Calculated properties

| Formula | Symmetry | System | Theory | Result |
|---|---|---|---|---|
| CrWFe2Ga4Ge4 | I-42m | - | LDA | density of states N(E) averaged over approximately EF ± 0.4 eV 0.634 states/eV per atom; electron spin polarization in an energy window around EF -20.19 %; largest single-site spin moment (m_max) 1.645 μ_B |
| cubic NbMnCoAl | F-43m, No. 216 | -1% equibiaxial strain in (001) | PW91 | average volume per atom 13 Å^3/atom |